Calculated properties

Task: estimate the r²SCAN+rVV10 with HSE06 band edges result for RbCaF3(100) on CdZnTe2(001) [zincblende (100)].
Answer: valence offset (film less substrate) -4.42 eV and conduction offset (film less substrate) 2.77 eV

Task: estimate the r²SCAN+rVV10 with HSE06 band edges result for the Ag(111)/1L-MoS2 junction (remark: this method failed a lab check: a barrier's change between two contacts, against spectra).
Answer: electron barrier 0.312 eV and hole barrier 1.765 eV

Q: What does r²SCAN+rVV10 with HSE06 band edges give for an YNi2(110) contact to Sb2Se3(100) (remark: this method failed a lab check: a barrier's change between two metals on one substrate)?
A: The electron barrier is 0.41 eV and the hole barrier is 0.93 eV.

Task: estimate the r²SCAN+rVV10 result for a film of InGaP2(100) [zincblende (110)] on InGaO3(11-20).
Answer: work of separation 1.16 J/m², shortest distance across 2.05 Å and interface dipole 0.77 eV

Task: estimate the r²SCAN+rVV10 result for a film of VRh3(100) on SrTiN2(001).
Answer: shortest distance across 1.95 Å and interface dipole 3.74 eV

Q: What does r²SCAN give for crystalline TaZrN2 on amorphous Al2O3 with 7 O/nm² between them (remark: a learned potential made the glass; this method failed its lab check)?
A: The effective work function is 4.732 eV.

Task: estimate the r²SCAN+rVV10 result for the tungsten carbide-structured TaN(10−10)–CuAu(101) interface.
Answer: work of separation 1.69 J/m², work of adhesion (at most twice the metal's surface energy) 1.69 J/m², contact angle 79 degrees and spacing 2.05 Å

Task: estimate the r²SCAN+rVV10 result for Fm-3m Co2FeAl(111) on Pnma TlF3(101).
Answer: shortest distance across 1.66 Å and interface dipole -2.56 eV

Task: estimate the HSE06 with spin–orbit coupling result for the In0.125Al0.875As0.5P0.5/InxAl1−xP (x = 0.1875) interface, strained to In0.1875Al0.8125P (001).
Answer: electron barrier from the first layer into the second -0.028 eV, hole barrier from the first layer into the second 0.344 eV, calculated first layer's gap 1.920 eV and calculated second layer's gap 2.236 eV

Experiment gives Al2O3 (R-3c) a band gap of 8.8 eV (α (sapphire)).
Q: What does HSE give for Al2O3 (R-3c)?
A: The calculated band gap is 8.21 eV.

Task: estimate the r²SCAN+rVV10 with HSE06 band edges result for a ZrAl3(001) contact to MgAl2Se4(0001) (remark: this method failed a lab check: a barrier's change between two metals on one substrate).
Answer: electron barrier 0.32 eV and hole barrier 1.64 eV

Q: What does r²SCAN+rVV10 with HSE06 band edges give for Pb2ZrTiO6(110) [perovskite (100)] on AgAlS2(101)?
A: The valence offset (film less substrate) is -1.16 eV.

Task: estimate the r²SCAN+rVV10 result for a film of LiTa3O8(110) on InAs(110).
Answer: work of separation 0.34 J/m², shortest distance across 2.22 Å and interface dipole -0.95 eV

Task: estimate the r²SCAN+rVV10 result for a film of Te(10-10) on AgScO2(01-12).
Answer: work of separation 0.39 J/m², shortest distance across 2.82 Å and interface dipole 0.05 eV

Q: What does r²SCAN give for crystalline Ni3W on top of ZrO2 (remark: a learned potential made the glass; this method failed its lab check)?
A: The effective work function is 4.188 eV.

Task: estimate the r²SCAN with hybrid band edges result for an Al0.6Sc0.4O1.5/4H-SiC gate stack (remark: a learned potential made the glass; this method failed a lab check: barrier for electrons).
Answer: electron barrier 0.941 eV

Task: estimate the r²SCAN+rVV10 result for a film of Nb(110) on Ti6O(10-10).
Answer: work of separation 3.96 J/m², shortest distance across 2.46 Å and contact potential 1.37 eV

Q: What does r²SCAN give for Zr3Si2 on Si(111), with P segregation?
A: The interface energy is 0.36 J/m².

Q: What does r²SCAN+rVV10 with HSE06 band edges give for an Yb(110) contact to La2Hf2O7(110) (remark: this method failed a lab check: a barrier's change between two metals on one substrate)?
A: The electron barrier is 1.31 eV and the hole barrier is 4.59 eV.

Task: estimate the r²SCAN result for P substituting for Ge at the Y3Ge5(0001)/Ge(111) interface (1.2×10¹⁴ per cm²) (remark: an idealized interface; this method failed its lab check).
Answer: segregation energy (from the interior of Ge) -0.58 eV, segregation energy (from the interior of Y3Ge5) 0.48 eV and partition energy (inside Y3Ge5 less inside Ge) -1.06 eV

Task: estimate the a dielectric-dependent hybrid with spin–orbit coupling result for the LaAlxIn1−xO3 (x = 0.25)/AgTaO3 interface, strained to LaAl0.25In0.75O3 (001) (remark: this method failed a lab check: barrier for electrons).
Answer: electron barrier from the first layer into the second -1.558 eV

Q: What does r²SCAN give for a HfO2/AlGaAs2 gate stack (remark: a learned potential made the glass; this method failed its lab check)?
A: The insulator density is 8.912 g/cm³ and the insulator's optical permittivity is 4.128.

Task: estimate the a dielectric-dependent hybrid with spin–orbit coupling result for the BiAlxSc1−xO3 (x = 0.25)/KxNa1−xNbO3 (x = 0.5) interface, strained to PrScO3 (001) (remark: this method failed a lab check: barrier for electrons).
Answer: electron barrier from the first layer into the second -0.811 eV

Experimentally, Au on SnO2 has a Schottky barrier for electrons of 0.98 eV (298 K, photoresponse).
Q: What does r²SCAN+rVV10 with HSE06 band edges give for the SnO2(100)–Au(111) interface?
A: The electron barrier is -0.33 eV.

Q: What does r²SCAN+rVV10 give for a film of Nb3Te(110) on SrMg(110)?
A: The work of separation is 1.95 J/m², the shortest distance across is 2.87 Å and the contact potential is 0.71 eV.

Q: What does r²SCAN+rVV10 with HSE06 band edges give for Ag3PS4(110) on AlGaN2(010) [wurtzite (10-10)]?
A: The valence offset (film less substrate) is 1.00 eV and the conduction offset (film less substrate) is -1.09 eV.

Q: What does r²SCAN+rVV10 with HSE06 band edges give for the AlF3(11−20)–NiAl(110) interface?
A: The electron barrier is 2.50 eV.

Q: What does HSE06 with spin–orbit coupling give for the Si/Si1−xGex (x = 0.40625) interface, strained to Si (110)?
A: The electron barrier from the first layer into the second is 0.095 eV, the hole barrier from the first layer into the second is -0.445 eV, the calculated first layer's gap is 1.123 eV and the calculated second layer's gap is 0.772 eV.

Task: estimate the HSE06 with r²SCAN's spin-orbit shift result for 1L-ZrS3/1L-InSe.
Answer: calculated lower sheet's gap 2.388 eV and calculated upper sheet's gap 2.013 eV

Task: estimate the a dielectric-dependent hybrid with spin–orbit coupling result for the LaInxY1−xO3 (x = 0.5)/SrHfO3 interface, strained to SrHfO3 (001).
Answer: hole barrier from the first layer into the second 0.525 eV, calculated first layer's gap 6.269 eV and calculated second layer's gap 6.437 eV

Q: What does r²SCAN give for Nb4N5 on BeTe(110)?
A: The interface energy is 1.13 J/m².

Task: estimate the r²SCAN+rVV10 result for a film of LaBr3(10-10) on GeSe(100).
Answer: work of separation 0.18 J/m², shortest distance across 3.24 Å and interface dipole -0.12 eV